DFT results

Compound & Case & Method & Remark & Transition-state level on the energy profile, with the gas-phase reactant as zero [eV] \\
\hline
HCN(a) → CH(a) + N(a) on the Ru(0001) surface with a preadsorbed fluorine density of 7.9 atoms/nm² & supercell area of 1.02 nm² & r²SCAN+rVV10//rev-vdW-DF2 & the same calculation in rev-vdW-DF2 missed its lab check on clean surfaces' barriers; the layer rearranges into a higher form than its reference, and a lower one may exist; the barrier may be too low, as DFT didn't follow the whole path; any barrier to entering the layer is left out & -0.62 \\
splitting of surface-bound HCOOH into surface-bound CHOH and O on the molybdenum (110) surface already carrying 2.3 cyclopentadienyl ligands per square nanometer & supercell area of 1.75 nm² & RPBE//rev-vdW-DF2 & the barrier may be too high, as the path starts above the reactants' lowest state; any barrier to entering the layer is left out & 0.03 \\
splitting of chemisorbed HCl into chlorine and hydrogen adatoms on Rh(111) pre-covered by chlorine at 7.0 atoms/nm² & supercell area of 1.01 nm² & r²SCAN+rVV10//rev-vdW-DF2 & the same calculation in rev-vdW-DF2 missed its lab check on clean surfaces' barriers; any barrier to entering the layer is left out; the slab's lower magnetic state isn't used & 0.13 \\